Calculated properties

zinc blende AlN with P on 8.33% of the anion sites, stress-free, Al48P4N44 cell by GGA-PBEsol (remark: the same calculation in HSE06 missed its lab check) → calculated electronic band gap (counting any defect levels) 1.41 eV
magnesium and tungsten co-doped Hf0.5Zr0.5O2, antipolar orthorhombic phase (Pbca), at 6.25% and 6.25% of cation sites, respectively, σ = 0, single SQS configuration, Hf14Zr14Mg2W2O64 by r2SCAN+rVV10 (remark: not checked against measurements) → calculated electronic band gap (counting any defect levels) 2.94 eV
antipolar orthorhombic (Pbca) Hf0.5Zr0.5O2 with La on 3.12% of the cation sites, Gd on 3.12% of the cation sites and compensating vacancies on 1.56% of the O sites, stress-free, one quasi-random Hf15Zr15LaGdO63 cell by r2SCAN+rVV10 (remark: not checked against measurements; 4f levels left out) → calculated electronic band gap (counting any defect levels) 4.20 eV
La/Nb co-substituted Pca2₁ HfO2 (La on 6.25% of cation sites, Nb on 6.25% of cation sites), ε_xx = ε_yy = 0% referred to the polar phase's (001) plane, this phase's own lowest-energy orientation, one SQS realization, Hf28La2Nb2O64 by HSE06 on r2SCAN+rVV10 geometries (remark: not checked against measurements) → calculated electronic band gap (counting any defect levels) 4.59 eV
polar orthorhombic (Pca21) Hf0.5Zr0.5O2 with Sr on 6.25% of the cation sites and compensating vacancies on 3.12% of the O sites, (001) film at 0% biaxial strain, one quasi-random Hf15Zr15Sr2O62 cell, lowest unconstrained path found for polarization reversal in 32 formula units by HSE06 on r2SCAN+rVV10 geometries → calculated electronic band gap (at the transition state) 5.35 eV
Si/Ti co-substituted Pca2₁ ZrO2 (Si on 3.12% of cation sites, Ti on 3.12% of cation sites), σ = 0, single SQS configuration, Zr30SiTiO64 by LDA (remark: not checked against measurements; the polar phase is strongly distorted) → calculated electronic band gap (counting any defect levels) 3.13 eV
Pca2₁ Hf0.5Zr0.5O2 with 3.12% Ba on cation sites, compensated by vacancies on 1.56% of O sites, uniform switching with polar-spacer interchange, (001) film, ε_biax = -3%, one quasirandom Zr16Hf15BaO63 cell by HSE06 on r2SCAN+rVV10 geometries → calculated electronic band gap (at the transition state) 5.35 eV
Be/Zr co-doped rocksalt GaN with 8.33% Be and 8.33% Zr on the cation sites, σ = 0, single SQS configuration, Ga40Be4Zr4N48 by GGA-PBEsol (remark: the same calculation in HSE06 missed its lab check) → calculated electronic band gap (counting any defect levels) 1.31 eV
polar orthorhombic (Pca21) Hf0.5Zr0.5O2 with Er on 6.25% of the cation sites and compensating vacancies on 1.56% of the O sites, (001) film at +2% biaxial strain, one quasi-random Hf15Zr15Er2O63 cell, uniform polarization reversal with oxygen crossing the cation planes, through Pbcm by HSE06 on r2SCAN+rVV10 geometries (remark: 4f levels left out) → calculated electronic band gap (at the transition state) 4.65 eV
tetragonal (P42/nmc) Hf0.5Zr0.5O2 with Na on 6.25% of the cation sites and compensating vacancies on 4.69% of the O sites, stress-free, one quasi-random Hf15Zr15Na2O61 cell by HSE06 on r2SCAN+rVV10 geometries (remark: not checked against measurements; the tetragonal cell is distorted, and is tetragonal only on average) → calculated electronic band gap (counting any defect levels) 5.55 eV
rutile-type TiO2 with 2 Ga and 1 W substituted on the Ti sublattice per 16-formula-unit cell, lowest-energy configuration found, zero stress, space group Fmm2 by DD-PBE0 on r2SCAN+rVV10 geometries (remark: not checked against measurements) → calculated electronic band gap 3.14 eV
Ruddlesden-Popper phase Ca4Zr3O10, (001) epitaxial film at a biaxial misfit strain of -2%, P21/c phase by r2SCAN+rVV10 (remark: not checked against measurements; the Ruddlesden-Popper cell can't hold tilts that may lower it) → calculated electronic band gap 4.68 eV